Within VASP (PBE, half hole), the H3C-Si-NH-Si-F dimer configuration is found to have a Si 2p binding energy shift of the right atom of 1.59 eV.